Computed values

Cs₂SbOCl₅ (space group I4mm) was studied in TM, where its conduction-band effective mass equals 0.62 m₀. Within SevenNet-0+D3(BJ) (machine-learned potential), rhodium aluminum chloride (RhAlCl₆) (space group C2) is found to have a modulus of rigidity (Hill average) of 10.13 GPa, an isotropic Young's modulus in the Voigt–Reuss–Hill (VRH) scheme of 25.45 GPa and a ν_VRH of 0.256. Within DD-RSH-CAM, Cs2TaSCl5 (space group I4mm) is found to have a calculated E_gap of 5.09 eV. Within HSE, the Ag-Li-In-Ga compound Ag₄Li₂InGa (space group P4/mmm) is found to have a V/N of 17.0 Å³/atom. ZnSnAsSb (space group Cc) was studied in BEEF-vdW (remark: doubtful: it includes the strain energy of another functional's geometry), where its ΔHf equals -0.10 eV per atom. Pt2AuZn3 (space group P4/mmm) was studied in OFR2, where its electronic density of states near the Fermi level (within about 0.2 eV) equals 0.260 states/eV per atom. Within rVV10, VClBr₃ (space group Pmn2₁) (under an applied pressure of 1 GPa) is found to have a V/N of 29.2 Å³/atom. Within r²SCAN, ordered In₀.₆Al₀.₄N (space group Imm2) is found to have a lowest zone-center optical phonon frequency (negative if imaginary) of 88.93 1/cm, a mean phonon thermal conductivity κph at a temperature of 300 K of 57.57 W/mK and a lattice thermal conductivity (κxx + κyy + κzz)/3 at 300 K with one isotope per element of 58.03 W/mK. lead cadmium tin telluride (Pb₂CdSnTe₄) (space group R3m) ([0001] axis strained uniaxially by -1%) was studied in SevenNet-l3i5 (machine-learned potential), where its V/N equals 33.0 Å³/atom. Within optB88-vdW, rhombohedral Sb2Te3 (space group R-3m) (+1.6% uniaxial strain along [1-100], other dimensions held) is found to have a calculated E_gap of 0.00 eV. In experiments on unstrained Sb2Te3 (R-3m), the band gap is 0.3 eV (300 K). Within vdW-DF2, K2CaTiS4 (space group P2/m) (remark: without LO-TO splitting) is found to have a top zone-centre optical mode of 285 1/cm. Within WC, zinc hafnium nitride (ZnHfN₂) (space group I4̄2d) (remark: doubtful) is found to have a directionally averaged hole effective mass (harmonic mean) of 1.374 m₀. C11b Ti₂Pd was studied in r2SCAN+SOC, where its ΔHf equals -0.47 eV per atom. Within HSE, tungsten vanadium nitride (WV₂N) (space group C2/m) is found to have an electronic density of states near the Fermi level (within about 0.2 eV) of 0.503 states/eV per atom and a ⟨vF⟩ of 5.143 10⁵ m/s. Within LDA, Rb₂ZnGeSe₄ (space group I4̄2m) is found to have a ΔHf of -0.82 eV per atom. Within HSE, antiperovskite Sr₃PbO (space group Pm3̄m) is found to have a lowest zone-center optical phonon frequency (negative if imaginary) of 70.17 1/cm. Within GGA-PBEsol, CaH₄Se₂Br₂ (space group C2/m) is found to have a V/N of 21.9 Å³/atom. Be₄Si₃CN₈ (space group C2) ([001] axis strained uniaxially by -1.2%) was studied in r²SCAN (remark: without LO-TO splitting), where its top zone-centre optical mode equals 1062 1/cm. Within TPSS, ZrIn2Ga (space group I4/mmm) is found to have an electronic density of states near the Fermi level (within about 0.2 eV) of 0.303 states/eV per atom and a ⟨vF⟩ of 7.215 10⁵ m/s. Within GGA-PBEsol, magnesium zinc scandium oxide (MgZn₂Sc₂O₆) (space group R3m) is found to have a V/N of 12.1 Å³/atom. Within LDA, gold tin antimonide (Au₄SnSb) (space group C2/m) is found to have a calculated E_gap of 0.00 eV. molybdenum tantalum niobium carbide (MoTa₄NbC₆) (space group P3m1) was studied in GGA-PBEsol, where its lowest zone-center optical phonon frequency (negative if imaginary) equals 81.13 1/cm. Within r2SCAN+rVV10, the Ni-Cu-In compound NiCuIn (space group Imma) is found to have a ΔHf of 0.03 eV per atom. Al₅P₃Se₃ (space group Pmm2) was studied in r²SCAN, where its directionally averaged hole effective mass (harmonic mean) equals 0.839 m₀.